| Crystal | Symmetry | System | Theory | Remark | Result | experimental value |
|---|---|---|---|---|---|---|
| MoTl$_6$ | Fm$\bar{3}$m, no. 225 | - | GGA-PBE | - | density of states within about 0.2 eV of the Fermi level 0.981 states/eV per atom | - |
| In$_2$GaSb$_3$ | Imm2, no. 44 | -4.5% strain applied along the [010] axis | GGA-PBEsol | - | volume 31.6 Å³/atom | - |
| In2AsSb | P3m1 | +3% biaxial strain in the (0001) plane | SevenNet-l3i5 (machine-learned potential) | without LO-TO splitting | highest zone-center phonon 194 cm-1 | - |
| HfZr2NbO8 | Pmm2 | +1.2% biaxial strain in the (001) plane | WC | doubtful: the average over energy may be far from the value at the Fermi level itself, and can even change the other way | density of states within about 0.4 eV of the Fermi level 0.253 states/eV per atom | - |
| MgScSe$_2$I | P2/m, no. 10 | - | B3LYP | - | calculated band gap 2.37 eV | - |
| Heusler TaRu$_2$Al | Fm$\bar{3}$m, no. 225 | - | GGA-PBE | - | formation energy -0.71 eV/atom | - |
| LiInTe$_2$ | P3m1, no. 156 | - | GGA-PBEsol | - | lattice constant a 4.508 Å; lattice constant c 7.272 Å; density 4.892 g/cm³; mean distance to the nearest neighbour 2.712 Å; shortest distance from Te to its first shell of neighbours 2.636 Å; longest distance from Te to its first shell of neighbours 2.898 Å | LiInTe2 (tetragonal, I-42d): density = 4.87 g/cm³ |
| Zn$_3$NiBr$_8$ | - | 2D form | r²SCAN | - | mean distance to the nearest neighbour 2.585 Å; height between the outermost atoms 2.969 Å; lattice constant a 7.459 Å; mean distance from the Ni site to its 6 nearest neighbours 2.564 Å | - |
| GaSb-I | - | - | r2SCAN+rVV10 | - | Poisson's ratio (Hill average) 0.257; Vickers hardness (empirical estimate) 4.744 GPa; longitudinal speed of sound in a polycrystal 4.150 km/s; transverse speed of sound in a polycrystal 2.375 km/s; elastic Debye temperature 257.1 K | Poisson's ratio = 0.31 (zincblende), microindentation hardness = 4.48 GPa, longitudinal speed of sound = 4.3 km/s, transverse speed of sound = 2.52 km/s, Debye temperature = 266 K (zincblende, 300 K) |
| Hf3SnO8 | Amm2 | - | GGA-PBEsol | - | calculated band gap 2.77 eV | - |
| BaCaSb4 | Pm | -1% biaxial strain in the (100) plane | PET-OMAD-S (machine-learned potential) | - | volume 30.4 Å³/atom | - |
| GeSi5N8 | Pm | +2% uniaxial strain along [010] | GGA-PBE | doubtful | energy relative to the unstrained cell 6.082 meV/atom | - |